Calculated properties

Task: estimate the r²SCAN result for Ti on the Mo site at the (103)[010] symmetric tilt grain boundary in C11b MoSi$_{2}$ (1 solute atom per 0.99 nm²) (remark: not checked against measurements).
Answer: solute binding energy at the most stable site relative to a substitutional site in bulk MoSi$_{2}$, negative if bound -0.54 eV